Computed values

| Crystal | Symmetry | Case | Method | Remark | Result |
|---|---|---|---|---|---|
| SrMoPO2 | P4/mmm | at 12 GPa | MS-B86bl | - | N(E) within ~0.2 eV of E_F 0.292 states/eV per atom |
| Hf2NbSi2Ge | Cmmm | on the lattice of Hf2VSi2Ge | DFT-LDA | doubtful | N(E) within ~0.2 eV of E_F 0.471 states/eV per atom |
| Ni5GaAs (nickel gallium arsenide) | P4/mmm | - | DFT-LDA | - | N(E) within ~0.2 eV of E_F 0.211 states/eV per atom |
| Ca2Pt2GaSn3 | Cm | at 1 GPa | v2-sregTM | - | N(E) within ~0.2 eV of E_F 0.310 states/eV per atom |
| CdFeRh4Al2 | P4/mmm | - | r2SCAN meta-GGA | - | N(E) within ~0.2 eV of E_F 0.180 states/eV per atom; spin polarisation of the electronic states near the Fermi level -14.53 %; isotropic shear modulus μ (Hill approximation) 95.57 GPa; VRH Young's modulus 247.2 GPa; elastic tensor component C11 332.6 GPa; elastic tensor component C12 121.1 GPa |
| Mn2RuZnC (manganese ruthenium zinc carbide) | P4/mmm | on the lattice of Mn2CoZnC | vdW-DF2 | - | N(E) within ~0.2 eV of E_F 0.897 states/eV per atom; spin polarisation of the electronic states near the Fermi level -21.98 %; largest single-site spin moment (m_max) 2.499 μ_B |
| HfZr2N | Immm | +0.75% biaxial strain in the (001) plane | r2SCAN meta-GGA | - | N(E) within ~0.2 eV of E_F 0.469 states/eV per atom; mean carrier speed at the Fermi energy 4.086 10⁵ m/s; energy difference ΔE with respect to the unstrained lattice 2.057 meV per atom; mean in-plane stress (negative in compression) 2.530 GPa |
| NbNi2Al | P4/mmm | on the lattice of NbPd2Al | OFR2 | - | N(E) within ~0.2 eV of E_F 0.875 states/eV per atom; mean carrier speed at the Fermi energy 3.621 10⁵ m/s |